Calculations on a Sc$_{3}$PN(023) slab (space group #63) with r²SCAN+rVV10 yield an E$_{surf}$ of 1.69 J/m2.
Calculations on Mn$_{2}$CoGe (space group #44) with the study of a magnetic slab (r²SCAN) yield a m$_{surf}$ − m$_{bulk}$ for the most magnetic element of 0.39 μ_B.
Calculations on CrZr$_{15}$O$_{32}$ (space group #1) with r²SCAN yield an enthalpy of formation of -3.60 eV/atom.
Calculations on CaGe(PO$_{4}$)$_{2}$ (space group #15) with r²SCAN yield an elongation of the equilibrium morphology of 1.08, a degree of flatness of the equilibrium particle shape of 1.52, a Wulff area ratio A$_{hkl}$/A$_{total}$ for the dominant form of 54 %, an average surface energy γ$_{avg}$ of the Wulff particle of 0.76 J/m2, a formation energy at a particle size of 5 nm of -2.443 eV/atom and a sphericity of the Wulff shape of 0.82.
With r²SCAN+U, we obtain for NaCa$_{8}$SmTi$_{10}$Si$_{10}$O$_{50}$ (space group #1) an enthalpy of formation of -3.35 eV/atom.
With HSE06, we obtain for AgMg$_{2}$GaTe$_{4}$ (space group #82) a theoretical band gap of 1.93 eV.
With r²SCAN, we obtain for SrYNi$_{2}$P$_{2}$ (space group #194) a density ρ of 5.39 g/cm3, a formation energy with respect to competing phases of 14 meV/atom, an E$_{coh}$ of 4.82 eV/atom and an electronic DOS g(E$_{F}$) of 0.30 per eV per atom.
With r²SCAN+rVV10, we obtain for η-Mo$_{3}$Co$_{3}$N an atomic volume of 11.8 Å^3/atom.